Simulation summary

Calculations on Ba-substituted Pbca Hf0.25Zr0.75O2 (antipolar orthorhombic), Ba/(all cations) = 6.25%, compensating O vacancy site fraction = 3.12% (fully relaxed, single Zr23Hf7Ba2O62 SQS) with r2SCAN+rVV10 (remark: not checked against measurements) yield a shortest edge length of the pseudo-cubic unit cell of 5.019 Å, an intermediate pseudocubic lattice constant of 5.140 Å and a longest pseudocubic lattice constant of 5.296 Å. With LDA, we obtain for oxygen-deficient HfO2 in the antipolar Pbca phase, with 1.56% of oxygen sites empty and no charge compensation (constrained to polar-phase (001) (ε_biaxial = 0%), own most stable orientation, Hf32O63 per cell) (remark: not checked against measurements) a shortest edge length of the pseudo-cubic unit cell of 4.951 Å, an intermediate pseudocubic lattice constant of 4.976 Å and a longest pseudocubic lattice constant of 5.181 Å. Calculations on La+Ta co-substituted Hf0.5Zr0.5O2 with the tetragonal P42/nmc structure (cation-site fractions: 6.25% La, 6.25% Ta) (+2% biaxial strain relative to the polar phase's (001) plane, lowest-energy orientation for this phase, one Hf14Zr14La2Ta2O64 SQS cell) with r2SCAN+rVV10 (remark: not checked against measurements; the tetragonal cell is distorted, and is tetragonal only on average) yield a shortest edge length of the pseudo-cubic unit cell of 5.155 Å, an intermediate pseudocubic lattice constant of 5.180 Å and a longest pseudocubic lattice constant of 5.378 Å. With r2SCAN, we obtain for Hf0.5Zr0.5O2 in the antipolar Pbca structure, dual-substituted on the cation sublattice with 6.25% Y and 6.25% Ta (0% biaxial strain relative to the polar phase's (001) plane, lowest-energy orientation for this phase, one Hf14Zr14Y2Ta2O64 SQS cell) (remark: not checked against measurements) a shortest edge length of the pseudo-cubic unit cell of 5.038 Å, an intermediate pseudocubic lattice constant of 5.061 Å and a longest pseudocubic lattice constant of 5.273 Å. With r2SCAN, we obtain for Be-doped polar orthorhombic Hf0.5Zr0.5O2 (Pca2₁) with Be on 3.12% of cation sites and charge-compensating vacancies on 1.56% of O sites (0% biaxial strain relative to the polar phase's (111) plane, lowest-energy orientation for this phase, one Zr16Hf15BeO63 SQS cell) (remark: not checked against measurements) a shortest edge length of the pseudo-cubic unit cell of 5.056 Å, an intermediate pseudocubic lattice constant of 5.091 Å and a longest pseudocubic lattice constant of 5.261 Å. With r2SCAN, we obtain for polar orthorhombic HfO2 (space group Pca2_1) with 6.25% of the cations replaced by Al and 6.25% by Nb (+2% biaxial strain relative to the polar phase's (001) plane, lowest-energy orientation for this phase, one Hf28Al2Nb2O64 SQS cell) (remark: not checked against measurements) a shortest edge length of the pseudo-cubic unit cell of 4.952 Å, an intermediate pseudocubic lattice constant of 5.091 Å and a longest pseudocubic lattice constant of 5.362 Å. Calculations on centrosymmetric orthorhombic (Pbcn) HfO2 with Ti dopants on 6.25% of the metal sites (0% biaxial strain relative to the polar phase's (001) plane, lowest-energy orientation for this phase, one Hf30Ti2O64 SQS cell) with r2SCAN+rVV10 (remark: not checked against measurements) yield a shortest edge length of the pseudo-cubic unit cell of 4.999 Å, an intermediate pseudocubic lattice constant of 5.222 Å and a longest pseudocubic lattice constant of 5.597 Å. With r2SCAN+rVV10, we obtain for Gd-substituted Pbca HfO2 (antipolar orthorhombic), Gd/(all cations) = 6.25%, compensating O vacancy site fraction = 1.56% (+1% biaxial strain relative to the polar phase's (111) plane, lowest-energy orientation for this phase, one Hf30Gd2O63 SQS cell) (remark: not checked against measurements) a shortest edge length of the pseudo-cubic unit cell of 5.067 Å, an intermediate pseudocubic lattice constant of 5.093 Å and a longest pseudocubic lattice constant of 5.250 Å. With PBEsol, we obtain for Y-substituted Pbca HfO2 (antipolar orthorhombic), Y/(all cations) = 6.25%, compensating O vacancy site fraction = 1.56% (-1% biaxial strain relative to the polar phase's (001) plane, lowest-energy orientation for this phase, one Hf30Y2O63 SQS cell) (remark: not checked against measurements) a shortest edge length of the pseudo-cubic unit cell of 4.983 Å, an intermediate pseudocubic lattice constant of 5.097 Å and a longest pseudocubic lattice constant of 5.189 Å. Calculations on polar orthorhombic (Pca21) ZrO2 with La on 6.25% of the cation sites and compensating vacancies on 1.56% of the O sites (clamped to the polar phase's (111) plane at +2% biaxial strain, in its own lowest orientation, one quasi-random Zr30La2O63 cell) with PBEsol (remark: not checked against measurements) yield a shortest edge length of the pseudo-cubic unit cell of 5.119 Å, an intermediate pseudocubic lattice constant of 5.147 Å and a longest pseudocubic lattice constant of 5.324 Å. With PBEsol, we obtain for Sc,W:ZrO2, orthorhombic Pbcn, 12.5% Sc + 6.25% W on cation sites (fully relaxed, single Zr26Sc4W2O64 SQS) (remark: not checked against measurements) a shortest edge length of the pseudo-cubic unit cell of 4.951 Å, an intermediate pseudocubic lattice constant of 5.187 Å and a longest pseudocubic lattice constant of 5.677 Å. Calculations on nonpolar orthorhombic Pbcn Hf0.5Zr0.5O2 co-doped with 6.25% Sc on the cation sublattice and 3.12% Cl on the anion sublattice (fully relaxed, single Hf15Zr15Sc2O62Cl2 SQS) with PBEsol (remark: not checked against measurements) yield a shortest edge length of the pseudo-cubic unit cell of 4.971 Å, an intermediate pseudocubic lattice constant of 5.220 Å and a longest pseudocubic lattice constant of 5.722 Å. With r2SCAN+rVV10, we obtain for Sc-substituted Pbca Hf0.25Zr0.75O2 (antipolar orthorhombic), Sc/(all cations) = 12.5%, compensating O vacancy site fraction = 3.12% (fully relaxed, single Zr21Hf7Sc4O62 SQS) (remark: not checked against measurements) a shortest edge length of the pseudo-cubic unit cell of 5.034 Å, an intermediate pseudocubic lattice constant of 5.102 Å and a longest pseudocubic lattice constant of 5.210 Å. With r2SCAN+rVV10, we obtain for Ga,V:HfO2, orthorhombic Pbcn, 9.38% Ga + 9.38% V on cation sites (fully relaxed, single Hf26Ga3V3O64 SQS) (remark: not checked against measurements) a shortest edge length of the pseudo-cubic unit cell of 4.841 Å, an intermediate pseudocubic lattice constant of 5.117 Å and a longest pseudocubic lattice constant of 5.658 Å. With LDA, we obtain for P42/nmc tetragonal HfO2, La on 6.25% of cation sites, compensating O vacancies on 1.56% of O sites (+3% biaxial strain relative to the polar phase's (111) plane, lowest-energy orientation for this phase, one Hf30La2O63 SQS cell) (remark: not checked against measurements; the tetragonal cell is distorted, and is tetragonal only on average) a shortest edge length of the pseudo-cubic unit cell of 5.093 Å, an intermediate pseudocubic lattice constant of 5.117 Å and a longest pseudocubic lattice constant of 5.179 Å. Calculations on Ga-substituted Pbca ZrO2 (antipolar orthorhombic), Ga/(all cations) = 6.25%, compensating O vacancy site fraction = 1.56% (-3% biaxial strain relative to the polar phase's (001) plane, lowest-energy orientation for this phase, one Zr30Ga2O63 SQS cell) with r2SCAN+rVV10 (remark: not checked against measurements) yield a shortest edge length of the pseudo-cubic unit cell of 4.899 Å, an intermediate pseudocubic lattice constant of 5.103 Å and a longest pseudocubic lattice constant of 5.285 Å. Calculations on monoclinic (P21/c) Hf0.5Zr0.5O2 with Ho on 18.8% of the cation sites and compensating vacancies on 4.69% of the O sites (stress-free, one quasi-random Hf13Zr13Ho6O61 cell) with LDA (remark: not checked against measurements) yield a shortest edge length of the pseudo-cubic unit cell of 5.138 Å, an intermediate pseudocubic lattice constant of 5.172 Å and a longest pseudocubic lattice constant of 5.270 Å. Calculations on polar orthorhombic HfO2 (space group Pca2_1) with 6.25% of the cations replaced by La and 6.25% by Ta (+2% biaxial strain relative to the polar phase's (001) plane, lowest-energy orientation for this phase, one Hf28La2Ta2O64 SQS cell) with r2SCAN+rVV10 (remark: not checked against measurements) yield a shortest edge length of the pseudo-cubic unit cell of 4.998 Å, an intermediate pseudocubic lattice constant of 5.159 Å and a longest pseudocubic lattice constant of 5.360 Å. With HSE06, we obtain for P21/c-phase Hf0.5Zr0.5O2 with 6.25% of the cation sites taken by Al and 3.12% of the anion sites taken by F (fully relaxed, single Hf15Zr15Al2O62F2 SQS) (remark: not checked against measurements) a shortest edge length of the pseudo-cubic unit cell of 5.125 Å, an intermediate pseudocubic lattice constant of 5.144 Å and a longest pseudocubic lattice constant of 5.326 Å. Calculations on Al-substituted Pbca Hf0.5Zr0.5O2 (antipolar orthorhombic), Al/(all cations) = 12.5%, compensating O vacancy site fraction = 3.12% (-2% biaxial strain relative to the polar phase's (111) plane, lowest-energy orientation for this phase, one Hf14Zr14Al4O62 SQS cell) with PBEsol (remark: not checked against measurements) yield a shortest edge length of the pseudo-cubic unit cell of 4.948 Å, an intermediate pseudocubic lattice constant of 5.000 Å and a longest pseudocubic lattice constant of 5.168 Å. Calculations on polar orthorhombic (Pca21) Hf0.5Zr0.5O2 with Ba on 3.12% of the cation sites and compensating vacancies on 1.56% of the O sites (clamped to the polar phase's (111) plane at 0% biaxial strain, in its own lowest orientation, one quasi-random Zr16Hf15BaO63 cell) with r2SCAN+rVV10 (remark: not checked against measurements) yield a shortest edge length of the pseudo-cubic unit cell of 5.044 Å, an intermediate pseudocubic lattice constant of 5.086 Å and a longest pseudocubic lattice constant of 5.270 Å. Calculations on monoclinic (P21/c) HfO2 with La on 9.38% of the cation sites and V on 9.38% of the cation sites (stress-free, one quasi-random Hf26La3V3O64 cell) with PBEsol (remark: not checked against measurements) yield a shortest edge length of the pseudo-cubic unit cell of 5.124 Å, an intermediate pseudocubic lattice constant of 5.179 Å and a longest pseudocubic lattice constant of 5.351 Å. With r2SCAN+rVV10, we obtain for co-substituted orthorhombic HfO2 (space group Pbcn, No. 60) with cation-site occupancies of 12.5% Al and 6.25% Si and 3.12% of the O sublattice unoccupied to balance the charge (fully relaxed, single Hf26Al4Si2O62 SQS) (remark: not checked against measurements) a shortest edge length of the pseudo-cubic unit cell of 4.885 Å, an intermediate pseudocubic lattice constant of 5.078 Å and a longest pseudocubic lattice constant of 5.490 Å. With r2SCAN+rVV10, we obtain for P42/nmc tetragonal Hf0.5Zr0.5O2, Eu on 12.5% of cation sites, compensating O vacancies on 3.12% of O sites (fully relaxed, single Hf14Zr14Eu4O62 SQS) (remark: not checked against measurements; the tetragonal cell is distorted, and is tetragonal only on average; nearer to cubic than to tetragonal) a shortest edge length of the pseudo-cubic unit cell of 5.128 Å, an intermediate pseudocubic lattice constant of 5.142 Å and a longest pseudocubic lattice constant of 5.144 Å.